copper in Fm-3m, cleavage through a sheet of interstitial O in the (100) plane, 3.92 O atoms/nm² (1 per 4 primitive surface cells), charge-neutral supercell, cleaved between atomic layers 1.79 Å apart by r²SCAN => traction at a rigid opening displacement of 2.2 Å 3.06 GPa
α-quartz silicon(IV) oxide in P3221, Ge_Si–Sn_Si pair, charge -1, spin 1/2, about C1 symmetry, nucleus: Ge with 4 O at 1.71 to 1.75 Å, part of the defect, 3.0 Å from the atom with the most spin by r²SCAN on HSE06 geometries (remark: a lower, rearranged state exists) => e²qQ/h of ⁷³Ge 37.2 MHz, Voronoi spin population of the atom 0.014 electrons
a single Ti adatom on bare InAs(110) by r²SCAN+rVV10 (remark: this method missed its lab check on metal adatoms; functionals disagree on its spin; one such structure, met by chance) => adsorption energy of the atom from vacuum, after it has incorporated into or reconstructed the surface -3.966 eV
rutile SnO2 in P42/mnm, Zn on Sn's site next to interstitial H, charge -1, C1 symmetry, local vibrational mode: the 2nd highest of 2, a bend or wag of H across its bond to O by HSE06 at r²SCAN's lattice => mode frequency (harmonic) 1128 cm⁻¹
InGaZnO4:B (R3m, 11.1% substitution on the Zn site, [B] = 1.4×10²¹ cm⁻³), ordered uncharged dopants of point symmetry m, crystal with separate gallium and zinc layers, r2SCAN-optimized lattice of the undoped material, spin-orbit effects ignored by LAK on r²SCAN geometries (remark: the same calculation in HSE06 missed its lab check; another form is close in energy, and other methods may prefer it) => computed doped-minus-undoped band gap difference using the host-like band edges 0.013 eV
monoclinic HfO2 in P21/c, Nb on Hf's site next to Sc on Hf's site, charge +1, spin 1/2, about C1 symmetry, nucleus: Sc with 7 O at 2.12 to 2.28 Å, part of the defect, 2.19 Å from the atom with the most spin by DD-PBE0 on HSE06 geometries (remark: transition-metal guests' couplings missed their lab check) => a_iso(⁴⁵Sc) -11.7 MHz, (A_∥ − a_iso)/2 for the ⁴⁵Sc nucleus 0.46 MHz
WSe2, recoiling W atom, 2H polytype, bonded to 6 Se, 150-atom cell at 0 K, at r2SCAN+rVV10's lattice, kicked about 3° off [10-10], 65° from pointing at a bonded neighbour, on a line that passes 1.5 Å from the W atom 2.9 Å ahead, one trajectory after a recoil of 29.7 eV by HSE06 on r²SCAN geometries (remark: not checked against measurements) => stored energy of the relaxed damage 9.64 eV
exchange reaction MoI4(g) + SiH2Cl2(g) → MoHI3(g) + SiHCl2I(g) by PBE0-D3(BJ)//ωB97X-D3(BJ) (ωB97X-V for some structures) (remark: not checked against measurements) => ΔH‡(298 K) relative to separated reactants on the triplet surface 70.0 kJ mol⁻¹